First-principles data

Compound; System; Functional; Remark; C_Q(¹⁷O) [MHz]; Quadrupolar asymmetry parameter η_Q
a-InGaZnO₄ (cooling rate 270 K/ps); "O atom (bonded to 2 Ga and 1 Zn; 3.24 Å from the defect) at an O vacancy holding one H (charge -1; as H on metal; the missing O was bonded to 2 In and 1 Ga; nearest metals Zn at 1.7 Å, In at 2.0 Å, In at 2.5 Å, Zn at 3.0 Å and Ga at 3.5 Å)"; r²SCAN; "such values missed their lab check; a learned potential made the glass; it may ionize in a larger cell; metals trap two of the electrons, and in HSE06 such forms are almost never as stable as charge +1"; 5.40; 0.22